PET-OMat-S+D3(BJ) (machine-learned potential) run on trigonal InAl₃P₂As₂ [P3m1, No. 156], neutral phosphorus-on-aluminum antisite defect (next to 4 P), 32-atom supercell, elemental reference states finished: defect formation energy = 2.51 eV